First-principles data

| Compound | System | Method | Remark | Result |
|---|---|---|---|---|
| first transition state in the aqueous cleavage of the Si-O bond of SiF3-OAl(OH)3⁻ (a cluster model of a silicate of Al) by acid hydrolysis with H3O⁺ | 3 further explicit waters, etchant at 1 mol/L, associative path; at this point: Si-O forms and H transfer | B3LYP-D4/C-PCM | - | Si–O_LG distance (LG: leaving group) 1.610 angstrom; imaginary-mode frequency ν$_i$ (magnitude) 601 cm⁻¹; internuclear distance of the nascent Si–O bond 1.906 angstrom; angle between the incoming and leaving groups at the reaction center 91 deg |
| amorphous indium gallium oxide with an atomic In:Ga ratio of 2:1 | O atom (bonded to 3 In and 1 Ga; 3.71 Å from the defect) at an O vacancy (charge 0; the missing O was bonded to 4 In; nearest metals In at 1.7 Å, In at 1.9 Å, In at 2.3 Å, In at 2.4 Å and Ga at 3.5 Å) | r²SCAN | not checked against measurements; a learned potential made the glass; it may ionize in a larger cell; with the core hole its sign may differ | O 1s XPS binding energy shift (initial-state approximation) referenced to the mean of all O sites in the defect-free film -0.04 eV; initial-state ΔBE(O 1s) vs. the same atom without the defect -0.09 eV |